Relaxed structures from a DFT study of an interstitial O2 molecule in amorphous Ga-Zn oxide (Ga:Zn = 5:1)

They can include metastable forms and reference structures, such as a clean host or a free molecule. Learned potentials proposed many of the starting structures, and made any amorphous part.

A periodic cell (Ga60O104Zn12, charge -2), relaxed in HSE06:
176
Lattice="12.7802 0 0 0 12.7802 0 0 0 12.7802" pbc="T T T"
O 0.5 9.807 0.147
O 10.001 12.455 0.107
O 0.671 2.634 0.187
Ga 9.359 10.701 0.208
Ga 0.366 7.839 0.345
Ga 5.087 8.509 0.386
O 3.047 1.444 0.527
O 12.117 6.134 0.582
Zn 8.325 7.367 0.597
Ga 1.252 11.309 0.64
O 5.803 12.771 0.594
O 6.87 4.141 0.807
Ga 11.739 2.761 0.853
O 2.671 4.828 0.857
Ga 4.007 12.725 0.872
O 10.36 4.042 0.961
O 9.473 9.073 1.014
O 8.476 1.616 1.115
O 4.554 6.994 1.183
Ga 5.718 5.532 1.312
O 1.937 7.647 1.292
Zn 2.21 3.075 1.456
O 8.208 11.689 1.764
O 11.269 1.307 1.919
Ga 9.656 0.26 1.964
Ga 7.642 3.016 1.982
Ga 3.043 6.242 2.001
O 12.295 8.184 2.021
O 5.212 9.491 1.978
Ga 6.741 0.112 2.168
Ga 11.289 5.337 2.166
O 7.1 6.604 2.164
O 1.126 12.321 2.154
O 9.763 6.56 2.258
Ga 10.513 8.286 2.283
O 12.42 3.799 2.415
O 10.842 11.582 2.565
O 3.88 12.17 2.602
O 6.34 1.881 2.736
O 4.534 5.103 2.732
Ga 12.274 12.74 2.822
Ga 1.259 8.287 2.947
Ga 4.002 10.377 3.037
O 8.62 4.019 3.171
Zn 6.147 8.106 3.172
O 2.143 2.369 3.34
O 2.297 9.817 3.312
Ga 8.3 5.854 3.417
Zn 2.431 0.352 3.52
Zn 7.902 10.681 3.493
O 2.112 6.635 3.582
O 9.064 0.986 3.664
O 6.596 12.088 3.818
Ga 0.21 2.846 3.854
Zn 9.78 2.715 3.952
O 7.688 8.907 4.02
O 10.419 8.944 4.026
O 11.602 5.947 4.064
O 12.594 1.116 4.219
Ga 10.758 10.778 4.248
Ga 5.665 1.974 4.461
Ga 5.007 5.36 4.498
O 4.948 7.297 4.504
O 0.387 8.672 4.535
O 4.625 3.44 4.726
O 12.359 11.44 4.711
O 6.815 5.228 4.801
O 4.707 10.241 4.772
Ga 2.795 3.275 4.936
O 4.527 0.614 4.989
O 11.188 3.318 5.028
O 1.044 4.022 5.02
Ga 11.851 7.568 5.026
Zn 1.263 10.372 5.027
O 9.197 11.257 5.019
O 8.91 6.64 5.053
Ga 8.513 0.308 5.324
O 1.877 12.414 5.331
Ga 2.03 6.491 5.386
Ga 8.95 8.512 5.36
Ga 5.543 11.841 5.409
O 7.156 1.961 5.552
Ga 12.215 4.899 5.565
Ga 4.439 8.596 5.685
Ga 0.051 0.145 5.845
O 3.377 5.236 5.884
O 0.34 6.446 6.097
O 2.688 8.05 6.15
Ga 7.863 5.717 6.245
O 9.841 1.028 6.443
O 2.737 2.156 6.377
O 10.707 8.147 6.367
O 7.176 12.182 6.371
Ga 3.205 0.341 6.455
O 12.724 1.805 6.795
Ga 11.008 2.612 6.801
O 8.087 9.202 6.911
Ga 7.123 2.971 7.053
O 8.472 4.247 7.147
O 1.084 10.191 7.076
O 4.495 11.932 7.061
O 11.591 4.404 7.293
O 5.038 8.867 7.303
O 11.83 12.173 7.312
Ga 7.938 10.956 7.469
O 5.649 4.062 7.571
Ga 3.849 4.636 7.61
O 7.102 6.723 7.594
Ga 1.792 8.621 7.652
Ga 1.43 2.176 7.816
O 2.073 0.413 8.041
Ga 11.253 8.046 8.105
Ga 6.621 8.55 8.062
Ga 10.38 0.258 8.182
Ga 12.535 10.777 8.212
O 2.449 3.724 8.353
O 0.278 7.838 8.433
O 10.399 2.174 8.542
O 7.645 2.211 8.623
O 9.204 11.633 8.637
Ga 6.217 5.545 8.708
O 6.609 10.537 8.72
O 4.434 5.94 8.824
Ga 5.098 11.6 8.77
O 11.113 9.719 8.852
Ga 11.597 5.202 8.957
O 10.461 6.647 8.972
O 2.607 8.219 9.237
Zn 8.852 3.671 9.277
O 0.44 2.579 9.56
O 0.527 5.433 9.618
Ga 2.075 12.221 9.574
O 5.282 0.444 9.655
O 3.517 11.052 9.654
O 5.903 8.018 9.8
O 8.466 8.745 9.822
O 0.672 11.066 9.786
O 11.295 0.323 9.934
Ga 6.73 1.489 9.975
Ga 1.572 3.993 9.982
O 7.431 5.139 9.983
Ga 1.22 7.129 10.043
Ga 9.594 10.283 9.975
Ga 11.462 2.254 10.086
Ga 4.102 7.485 10.055
O 10.675 4.136 10.171
Zn 8.865 6.85 10.154
O 2.475 0.803 10.73
Zn 4.051 1.939 10.76
O 5.79 2.757 10.934
O 2.79 6.349 10.92
Ga 6.932 9.248 10.927
O 7.936 0.7 11.108
O 2.884 3.532 11.133
Zn 12.641 9.804 11.073
O 0.159 7.904 11.286
Ga 3.89 10.448 11.344
O 5.695 10.661 11.329
O 10.847 10.602 11.374
O 8.58 3.454 11.525
O 8.261 10.633 11.5
Ga 6.778 4.189 11.628
Ga 11.37 12.457 11.637
O 3.937 8.674 11.709
O 10.918 1.962 11.907
Zn 6.879 12.059 11.886
Ga 10.135 4.781 12.017
Ga 3.481 5.049 12.004
O 9.093 6.287 11.963
Ga 9.037 1.748 12.138
O 5.301 5.308 12.113
Ga 1.515 1.239 12.212
O 11.984 5.32 12.177
O 0.331 12.568 12.305
O 6.801 8.307 12.534
O 3.044 11.383 12.731
